Computed values

crystal, space group, theory, V/N [A^3/atom]
CaYIr4, F-43m, mBEEF, 17.4
Sc3SeTe2, Immm, HISS+SOC, 23.6
Ca4La2AlInO2, I4/mmm, vdW-DF-C09, 23.3
K2GaH5, P4/mmm, HISS, 15.3